PET-MAD-S 1.6 (machine-learned potential) gives a two-dimensional structure of Ge₂Sb₄SeTe₇ (space group Cm, #8) (1-layer-thick film) (remark: doubtful: it includes the strain energy of another functional's geometry) a formation enthalpy of -0.10 eV atom⁻¹.